Computed values

crystal & case & method & remark & result \\
\hline
hydrogen transfer from adsorbed CH3CH2CH to the N-terminated ε-TaN(10-11) surface to form adsorbed CH3CH2C & - & rev-vdW-DF2 & this method missed its lab check & activation barrier from the adsorbed reactant 0.36 eV \\
the reaction NBN* → BN* + N* on Ru(0001) & - & optB88-vdW//rev-vdW-DF2 & the same calculation in rev-vdW-DF2 missed its lab check & activation barrier from the adsorbed reactant 1.19 eV \\
CH3C* → CH3* + C* on Co/Si-terminated CoSi(100) & - & rev-vdW-DF2 & this method missed its lab check & activation barrier from the adsorbed reactant 2.12 eV \\
the reaction Ir(CH2CHCH2)(CO)2* → Ir(CH2CHCH2)(CO)* + CO* on Ir(111) & - & r²SCAN+rVV10//rev-vdW-DF2 & the same calculation in rev-vdW-DF2 missed its lab check & activation barrier from the adsorbed reactant 0.27 eV \\
CHC* → C2* + H* on Mo(110) & - & rev-vdW-DF2 & this method missed its lab check & activation barrier from the adsorbed reactant 1.00 eV \\
the reaction CH3C(CH2)OH* → CH3C(CH)OH* + H* on Rh(111) & - & RPBE//rev-vdW-DF2 & - & activation barrier from the adsorbed reactant 0.46 eV; energy of the transition state relative to the gas-phase reactant 0.36 eV \\
decomposition AlH2F* → AlHF* + H* over Al-terminated γ-TiAl(110) & - & r²SCAN+rVV10//rev-vdW-DF2 & the same calculation in rev-vdW-DF2 missed its lab check; a bond is so stretched that an adsorbate may be little more than its pieces; the slab's lower magnetic state isn't used & activation barrier from the adsorbed reactant 0.16 eV \\
the reaction SiH2SiH2* → 2 SiH2* on Si-terminated TaSi2(10-12) & - & r²SCAN+rVV10//rev-vdW-DF2 & the same calculation in rev-vdW-DF2 missed its lab check; an adsorbate has partly split & activation barrier from the adsorbed reactant 0.20 eV \\
reaction Mo(N(CH3)2)2(NH)* → Mo(N(CH3)2)2N* + H* on Mo/N-terminated β-Mo2N(001) & - & RPBE//rev-vdW-DF2 & - & activation barrier from the adsorbed reactant 0.56 eV \\
the reaction MoCl5* → MoCl4* + Cl* on Si-terminated tetragonal MoSi2(112) precovered with 16.9 Si per nm² & 1.24 nm² cell & RPBE//rev-vdW-DF2 & the surface itself rearranges; the layer rearranges into a lower form than its reference; the layer has a lower arrangement that the search missed; counts from the reactant's rearranged layer; the top may be too high, as its layer is in a higher form than the reactant's & activation barrier from the adsorbed reactant 0.75 eV \\
reaction Pt(CH2)(CH3)2(Cp)* → Pt(CH3)2(Cp)* + CH2* on Si-terminated PtSi(011) (axes b < a < c) & - & r²SCAN+rVV10//rev-vdW-DF2 & the same calculation in rev-vdW-DF2 missed its lab check & activation barrier from the adsorbed reactant 1.15 eV \\
the reaction SiBrCl3* → SiCl3* + Br* on Si-terminated C49-TiSi2(021) (axes a < c < b) & - & rev-vdW-DF2 & this method missed its lab check; the saddle is mainly another motion than the bond's breaking & activation barrier from the adsorbed reactant 0.50 eV; energy of the transition state relative to the gas-phase reactant 0.12 eV \\